DFT results

HSEsol run on Pd5HgSe in P4/mmm, No. 123, substitutional tellurium impurity at the selenium site, 1/4 substitution finished: average DOS within approximately ±0.4 eV of the Fermi level = 0.242 states/eV per atom
HSE06 run on YPt2Ga, film, in (10-10) orientation,, thickness ≈ 11 Å, indices referred to the ordered cell, Pd substituted for the outermost Pt finished: average DOS within approximately ±0.2 eV of the Fermi level = 0.446 states/eV per atom
GGA-PBEsol run on Ga4Al3P2As5 in Cm, No. 8, neutral arsenic vacancy (site 5 of 5), 42-atom simulation cell, with respect to the elemental phases finished: E_f = 3.75 eV
GGA-PBEsol run on ordered PbS0.4Se0.2Te0.4 in Imm2, No. 44 finished: E_f = -0.45 eV/atom
HSEsol run on MoVS3Se in Cm, No. 8, ultrathin sheet, N = 2 layers finished: theoretical VBM–CBM gap = 0.00 eV
PET-MAD-S 1.6 (machine-learned potential) run on SrGa2Al in Pnma, No. 62, (001) surface plane, slab thickness = 5.7 Å finished: surface energy per unit area = 0.85 J/m²
HSE03 run on NbSnTe3Se in Pm, No. 6 finished: theoretical VBM–CBM gap = 0.00 eV
GGA-PBEsol run on Ti4Nb4Ir in I4/mmm, No. 139 finished: E_f = -0.23 eV/atom
r2SCAN+D3(BJ) run on Cs2MoOCl5 in I4mm, (100) surface, 14.3 Å film (remark: doubtful: it includes the strain energy of another functional's geometry) finished: surface energy per unit area = 0.17 J/m²
r²SCAN run on CdGa2GeO6 in C2/c, No. 15, (001) surface plane, slab thickness = 10.5 Å finished: conduction band minimum below the vacuum level = 5.15 eV
TASK run on ordered Cd0.75Zn0.25S0.75Te0.25 in R3m, No. 160 finished: conduction-band effective mass = 0.20 m_e
HSE03 run on Ruddlesden–Popper Sr3V2O7 in I4/mmm, No. 139, substitutional scandium impurity at the strontium site (9-fold site), 1/12 substitution finished: total spin magnetic moment of the cell = 9 Bohr magnetons, maximum local spin moment = 1.505 Bohr magnetons